{"formula": "Ti2V2CN3(11-20)", "sg": "R-3m", "case": "4.4 Å film", "xc": "PBEsol+DMFT", "largest screened d-shell local moment in the paramagnetic phase [μB]": 0.303, "largest instantaneous d-electron local moment [μB]": 1.755, "quasi-particle mass in units of the bare band mass": 1.293}
{"formula": "NiSO", "sg": "P4/nmm", "xc": "PBEsol+DMFT", "largest screened d-shell local moment in the paramagnetic phase [μB]": 1.553, "largest instantaneous d-electron local moment [μB]": 1.749}
{"formula": "Fe5Ni6Ge(001)", "sg": "Immm", "case": "10.5 Å film", "xc": "PBEsol+DMFT", "largest screened d-shell local moment in the paramagnetic phase [μB]": 2.717, "largest instantaneous d-electron local moment [μB]": 2.864}
{"formula": "Ti4Co16CuNi3", "sg": "P-43m", "xc": "PBEsol+DMFT", "largest screened d-shell local moment in the paramagnetic phase [μB]": 0.511, "largest instantaneous d-electron local moment [μB]": 1.617, "quasi-particle mass in units of the bare band mass": 1.898}
{"formula": "FeSn", "case": "(10-11) film, about 8 Å thick, with Pb for the outermost Sn", "xc": "PBEsol+DMFT", "largest screened d-shell local moment in the paramagnetic phase [μB]": 2.075, "largest instantaneous d-electron local moment [μB]": 2.456}
{"formula": "V6GeSb", "sg": "Pm-3", "case": "Si_Sb center, 1 in 4", "xc": "PBEsol+DMFT", "largest screened d-shell local moment in the paramagnetic phase [μB]": 0.307, "largest instantaneous d-electron local moment [μB]": 1.907}
{"formula": "LaTa2Fe3(110)", "sg": "P4/mmm", "case": "8.6 Å film", "xc": "PBEsol+DMFT", "largest screened d-shell local moment in the paramagnetic phase [μB]": 1.212, "largest instantaneous d-electron local moment [μB]": 2.082, "quasi-particle mass in units of the bare band mass": 2.026}
{"formula": "FeIr2", "sg": "P-3m1", "case": "Ru_Fe center, 1 in 9", "xc": "PBEsol+DMFT", "largest screened d-shell local moment in the paramagnetic phase [μB]": 1.788, "largest instantaneous d-electron local moment [μB]": 2.413}
{"formula": "MnFe5PdNi3", "sg": "P4mm", "xc": "PBEsol+DMFT", "largest screened d-shell local moment in the paramagnetic phase [μB]": 3.147, "largest instantaneous d-electron local moment [μB]": 3.429}
{"formula": "IrCuAl6", "sg": "P4/mmm", "case": "Co_Cu center, 1 in 4", "xc": "PBEsol+DMFT", "largest screened d-shell local moment in the paramagnetic phase [μB]": 0.175, "largest instantaneous d-electron local moment [μB]": 1.383}
{"formula": "RhCoCuAl3(010)", "sg": "Amm2", "case": "4.1 Å film", "xc": "PBEsol+DMFT", "largest screened d-shell local moment in the paramagnetic phase [μB]": 0.288, "largest instantaneous d-electron local moment [μB]": 1.394, "quasi-particle mass in units of the bare band mass": 1.307}
{"formula": "NbMoCo4", "sg": "P-6m2", "case": "Zn substituting for Co (site 2 of 3), 1 in 24", "xc": "PBEsol+DMFT", "largest screened d-shell local moment in the paramagnetic phase [μB]": 0.442, "largest instantaneous d-electron local moment [μB]": 1.822}